Calculated properties

| formula | case | functional | remark | result |
|---|---|---|---|---|
| surface reaction Me-amd(ads) + CH3OH(ads) → HMe-amd(ads) + CH3O(ads) on Ni(111) | HMe-amd: N,N'-dimethylacetamidine, Me-amd: N,N'-dimethylacetamidinate | rev-vdW-DF2 | not checked against measurements | reaction energy at infinite separation of the adsorbed species -0.31 eV |
| surface reaction RuF5* + H* ⟶ RuF4* + HF* on the Ru(0001) slab | - | optB88-vdW//rev-vdW-DF2 | this method puts whole depositions too far uphill | reaction energy at infinite separation of the adsorbed species 0.36 eV |
| amorphous Zr2Al2O7 | reaction Al-O + HF → Al-F + H-O of one molecule with one Al-O bond, at one 1.85 Å bond picked as typical, with the attacked Al bonded to 6 O, and the leaving O to 2 Al and 1 Zr at angles of 111° and 114° to the bond | rev-vdW-DF2 on r2SCAN+rVV10 geometries | the same calculation in r2SCAN+rVV10 missed its lab check on reaction energies; a learned potential made the glass; other bonds change too; the search is unsure in glasses with a metal; the molecule falls apart with no barrier; the attacked bond doesn't fully break | product-state energy with the free molecule plus empty glass as the zero of energy (negative = more stable) -0.23 eV |
| the reaction WOF4* + BH2* → WOF3* + BH2F* on W(110) | - | RPBE//rev-vdW-DF2 | this method puts whole depositions too far uphill | reaction energy at infinite separation of the adsorbed species -0.69 eV |
| amorphous Si3N4 with 4.3 NH2 and 4.3 NH per nm² | reaction [C2H3O2]* + Mo(C6H6)2 → [C2H3O2]Mo(C6H6)* + C6H6 at a full inhibitor layer of acetic acid (bound by AcOH + NH2* → C2H3O2* + NH3; 4.3 per nm²), less one molecule per cell,, 1.16 nm² cell | ωB97M-V//r2SCAN+rVV10 | not checked against measurements; a structure isn't fully relaxed; its edge-sharing tetrahedra may be unusually reactive; one patch of a glass that a learned potential made; the separated products may be too high; the slab has a lower form | reaction energy from the separated reactants to the separated products 0.09 eV |
| amorphous SiO2 with 4.1 OH per nm² | reaction [C4H10O3P]* + Ru(tmm)(CO)3 → [C4H10O3P]Ru(tmm)(CO)2* + CO (Ru(tmm)(CO)3 = tricarbonyl(trimethylenemethane)ruthenium) at a full inhibitor layer of butylphosphonic acid (bound by BuPO3H2 + OH* → PC4H10O3* + H2O; 3.4 per nm²), less one molecule per cell,, 1.45 nm² cell | HSE06-D3(BJ)//r2SCAN+rVV10 | not checked against measurements; one patch of a glass that a learned potential made; the slab has a lower form | adsorbed-product state energy with respect to the isolated reactants 0.53 eV; reaction energy from the separated reactants to the separated products 0.76 eV |
| reaction Ti(NH2)(Cp)* → TiCp(NH)* + H* on N/Ti-terminated TiN(100) | - | rev-vdW-DF2 | this method puts whole depositions too far uphill | reaction energy at infinite separation of the adsorbed species 0.64 eV |
| NiSi(111), Ni/Si-terminated: cyclo[C(CCH2)CCHCHCH]* → cyclo[C(CCH)CCHCHCH]* + H* | - | rev-vdW-DF2 | not checked against measurements | reaction energy at infinite separation of the adsorbed species -0.30 eV |